First-principles data

formula & symmetry & system & theory & result & experiment \\
\hline
Pb$_2$TaRuO$_6$ (lead tantalum ruthenium oxide) & R$\bar{3}$, #148 & Bi-for-Pb substitution, 1 of 6 replaced & r2SCAN meta-GGA & length of lattice vector a 5.713 Å; c lattice constant 13.69 Å; average distance from the impurity site to the 12 nearest atoms 2.805 Å; volume change per atom 0.750 % & - \\
A15 V$_3$Ir & - & Ge-for-Ir substitution, 1 of 8 replaced & r2SCAN meta-GGA & length of lattice vector a 4.753 Å; average distance from the impurity site to the 12 nearest atoms 2.651 Å; volume change per atom -0.211 % & - \\
Ga$_7$N$_4$P$_3$ & Cm, #8 & C-for-N substitution (site 2 of 4), 1 of 12 replaced & r2SCAN meta-GGA & length of lattice vector a 5.973 Å; unit-cell edge length b 3.449 Å; c lattice constant 20.25 Å; average distance from the impurity site to the 4 nearest atoms 2.013 Å; volume change per atom -0.432 % & - \\
tetragonal AgGaS$_2$ & - & Fe-for-Ga substitution, 1 of 8 replaced & r2SCAN meta-GGA & length of lattice vector a 5.744 Å; c lattice constant 10.41 Å; average distance from the impurity site to the 4 nearest atoms 2.276 Å; volume change per atom -0.218 % & - \\
AlVO4 & Cmcm & - & HSE06 hybrid DFT & length of lattice vector a 5.487 Å; unit-cell edge length b 8.089 Å; c lattice constant 5.838 Å; calculated density 3.638 g/cm³; average nearest-neighbour interatomic distance 1.728 Å; shortest interatomic distance d$_{min}$ 1.637 Å & - \\
hexagonal close-packed Ti & - & Al substitutional, 1 of 36 replaced & r2SCAN meta-GGA & length of lattice vector a 2.930 Å; c lattice constant 4.637 Å; average distance from the impurity site to the 12 nearest atoms 2.876 Å; volume change per atom -0.430 % & - \\
SrAg$_6$In$_4$ intermetallic & P3, #143 & - & r2SCAN meta-GGA & length of lattice vector a 7.773 Å; c lattice constant 4.660 Å & - \\
Zr$_5$Pb$_3$ intermetallic & P6$_3$/mcm, #193 & - & r2SCAN meta-GGA & length of lattice vector a 8.623 Å; c lattice constant 5.874 Å & a = 8.53 Å (Mn5Si3 type) \\
InGa$_5$P$_5$As & Cm, #8 & Sn-for-P substitution (site 5 of 5), 1 of 15 replaced & r2SCAN meta-GGA & length of lattice vector a 13.33 Å; unit-cell edge length b 3.905 Å; c lattice constant 11.32 Å; average distance from the impurity site to the 4 nearest atoms 2.620 Å; volume change per atom 1.907 % & - \\
Cu$_2$CdO$_4$ (copper cadmium oxide) & I4$_1$/a, #88 & Cl-for-O substitution, 1 of 16 replaced & r2SCAN meta-GGA & length of lattice vector a 5.731 Å; c lattice constant 9.521 Å; average distance from the impurity site to the 2 nearest atoms 2.158 Å; volume change per atom 4.752 % & - \\
MoCr intermetallic & Fd$\bar{3}$m, #227 & - & r2SCAN meta-GGA & length of lattice vector a 6.009 Å; calculated density 9.057 g/cm³; average nearest-neighbour interatomic distance 2.602 Å; shortest interatomic distance d$_{min}$ 2.602 Å & - \\
LuBi$_3$O$_6$ (lutetium bismuth oxide) & R$\bar{3}$, #148 & Cd-for-Lu substitution (site 1 of 2), 1 of 4 replaced & DFT (PBEsol) & length of lattice vector a 10.13 Å; c lattice constant 11.13 Å; average distance from the impurity site to the 6 nearest atoms 2.310 Å; volume change per atom 0.712 % & - \\
HgP$_2$ (mercury phosphide) & Pna2$_1$, #33 & Cd-for-Hg substitution, with 25% cadmium & HSE06 hybrid DFT & length of lattice vector a 9.879 Å; unit-cell edge length b 5.434 Å; c lattice constant 5.172 Å; average distance from the impurity site to the 4 nearest atoms 2.585 Å; volume change per atom 0.437 % & - \\
Fe$_5$Si$_3$ (iron silicide) & Im$\bar{3}$m, #229 & - & DFT (PBEsol) & length of lattice vector a 5.486 Å; calculated density 7.312 g/cm³; average nearest-neighbour interatomic distance 2.375 Å; average distance d$_{avg}$ from Si to the 8 nearest atoms 2.375 Å & Fe5Si3 (Mn5Si3 type, P63/mcm): density 6.46 g/cm³ \\
LaRh$_2$P$_2$ (lanthanum rhodium phosphide) & Cmme, #67 & Hf-for-La substitution, 1 of 6 replaced & r2SCAN meta-GGA & length of lattice vector a 5.913 Å; unit-cell edge length b 5.904 Å; c lattice constant 9.515 Å; average distance from the impurity site to the 17 nearest atoms 3.129 Å; volume change per atom -2.064 % & - \\
Mg$_3$Y$_3$Zn$_2$Al intermetallic & P$\bar{6}$2m, #189 & - & r2SCAN meta-GGA & length of lattice vector a 7.640 Å; c lattice constant 4.110 Å; calculated density 3.976 g/cm³; average nearest-neighbour interatomic distance 2.923 Å; shortest interatomic distance d$_{min}$ 2.809 Å & - \\
cation-ordered rock salt Li$_3$NbO$_4$ & - & vanadium-for-Nb substitution, 1 of 4 replaced & r2SCAN meta-GGA & length of lattice vector a 8.318 Å; average distance from the impurity site to the 3 nearest atoms 1.737 Å; volume change per atom -2.422 % & - \\
Ti$_4$InBiN$_2$ (titanium indium bismuth nitride) & P$\bar{6}$m2, #187 & P-for-N substitution, 1 of 8 replaced & r2SCAN meta-GGA & length of lattice vector a 3.256 Å; c lattice constant 13.49 Å; average distance from the impurity site to the 6 nearest atoms 2.324 Å; volume change per atom 3.265 % & - \\
GaAlO$_3$ (gallium aluminum oxide) & Cm, #8 & - & HSE06 hybrid DFT & length of lattice vector a 15.96 Å; unit-cell edge length b 3.068 Å; c lattice constant 6.129 Å & - \\
MoIr$_2$Al intermetallic & P4/mmm, #123 & Ag-for-Ir substitution, 1 of 16 replaced & r2SCAN meta-GGA & length of lattice vector a 2.845 Å; c lattice constant 7.021 Å; average distance from the impurity site to the 12 nearest atoms 2.776 Å; volume change per atom 0.838 % & - \\
CoNiW2P4 & P-3m1 & - & r2SCAN meta-GGA & length of lattice vector a 3.310 Å; c lattice constant 11.15 Å; calculated density 9.558 g/cm³; average nearest-neighbour interatomic distance 2.318 Å; shortest interatomic distance d$_{min}$ 2.248 Å & - \\
MoP$_2$ (molybdenum phosphide) & Cmc2$_1$, #36 & Ta-for-Mo substitution, 1 of 12 replaced & r2SCAN meta-GGA & length of lattice vector a 3.181 Å; unit-cell edge length b 11.21 Å; c lattice constant 5.003 Å; average distance from the impurity site to the 7 nearest atoms 2.529 Å; volume change per atom 0.736 % & - \\
ZrCoGa$_2$ intermetallic & Cmcm, #63 & - & r2SCAN meta-GGA & length of lattice vector a 4.015 Å; unit-cell edge length b 9.486 Å; c lattice constant 6.379 Å & - \\
Ru2Al3 & I4/mmm & Ni substituting for Al (next to 9 Al and 5 Ru), 1 in 27 & r2SCAN meta-GGA & length of lattice vector a 3.062 Å; c lattice constant 14.34 Å; average distance from the impurity site to the 14 nearest atoms 2.744 Å; volume change per atom -0.561 % & - \\